compound & symmetry & case & functional & remark & result \\
\hline
cubic CaLaPdAg & F-43m, cubic & - & DFT (r2SCAN) & - & D(E) averaged from about 0.2 eV below to about 0.2 eV above E$_{F}$ 0.629 states/eV per atom; mean Fermi speed 5.429 10⁵ m/s; polarization-averaged intraband plasma energy 4.588 eV; orientationally averaged ρλ figure of merit 13.17 10⁻¹⁶ Ω m² \\
tetragonal SrHfPd$_{2}$ & P4/mmm, tetragonal & - & DFT (PBEsol) & - & D(E) averaged from about 0.2 eV below to about 0.2 eV above E$_{F}$ 0.594 states/eV per atom; mean Fermi speed 4.647 10⁵ m/s; VRH shear modulus G 33.82 GPa; VRH Young's modulus 89.43 GPa; elastic stiffness constant C$_{11}$ 135.2 GPa; elastic stiffness constant C$_{12}$ 71.18 GPa \\
tetragonal NbPt & P4/nmm, tetragonal & - & hybrid DFT (HSE06) & - & D(E) averaged from about 0.2 eV below to about 0.2 eV above E$_{F}$ 0.482 states/eV per atom; mean Fermi speed 5.988 10⁵ m/s; VRH shear modulus G 57.11 GPa; VRH Young's modulus 158.3 GPa; elastic stiffness constant C$_{11}$ 337.6 GPa; elastic stiffness constant C$_{12}$ 158.8 GPa \\
tetragonal Zr$_{2}$Si & I4/mcm, tetragonal & under biaxial strain of +0.8% in the (001) plane & DFT-LDA & - & D(E) averaged from about 0.2 eV below to about 0.2 eV above E$_{F}$ 0.505 states/eV per atom \\
hexagonal Ti$_{2}$Sn & P6$_{3}$/mmc, hexagonal & - & r²SCAN+SOC & doubtful: the average over energy may be far from the value at the Fermi level itself, and can even change the other way & D(E) averaged from about 0.2 eV below to about 0.2 eV above E$_{F}$ 0.470 states/eV per atom \\
orthorhombic HfMo$_{2}$O & Cmmm, orthorhombic & - & SOGGA & - & D(E) averaged from about 0.2 eV below to about 0.2 eV above E$_{F}$ 0.680 states/eV per atom; mean Fermi speed 3.951 10⁵ m/s; polarization-averaged intraband plasma energy 5.057 eV; orientationally averaged ρλ figure of merit 9.604 10⁻¹⁶ Ω m² \\
tetragonal SrZn$_{3}$Si & I4mm, tetragonal & - & DFT (r2SCAN) & doubtful & D(E) averaged from about 0.2 eV below to about 0.2 eV above E$_{F}$ 0.285 states/eV per atom \\
tetragonal ordered TiIn$_{0.5}$Ga$_{0.5}$ & P4/mmm, tetragonal & - & HISS & - & D(E) averaged from about 0.2 eV below to about 0.2 eV above E$_{F}$ 0.423 states/eV per atom; mean Fermi speed 5.089 10⁵ m/s \\
tetragonal Nb$_{8}$Ag & I4/mmm, tetragonal & - & DFT (r2SCAN) & - & D(E) averaged from about 0.2 eV below to about 0.2 eV above E$_{F}$ 0.931 states/eV per atom \\
rhombohedral TiNbMo$_{2}$O$_{6}$ & R3, rhombohedral & - & DFT-LDA & - & D(E) averaged from about 0.2 eV below to about 0.2 eV above E$_{F}$ 0.765 states/eV per atom; spin polarisation in the vicinity of the Fermi level -12.42 %; highest spin magnetic moment among all atomic sites 0.364 Bohr magnetons \\
rhombohedral Pd$_{2}$CuSn$_{4}$ & R-3m, rhombohedral & under biaxial strain of -1.6% in the (10-10) plane & DFT (PBEsol) & - & D(E) averaged from about 0.2 eV below to about 0.2 eV above E$_{F}$ 0.361 states/eV per atom; E$_{strain}$ 4.005 meV atom⁻¹; mean in-plane normal stress in the tension-positive convention -2.000 GPa \\
orthorhombic GaAlNAs & P222$_{1}$, orthorhombic & under biaxial strain of -2% in the (010) plane & N12-SX & doubtful: the average over energy may be far from the value at the Fermi level itself, and can even change the other way & D(E) averaged from about 0.2 eV below to about 0.2 eV above E$_{F}$ 0.099 states/eV per atom \\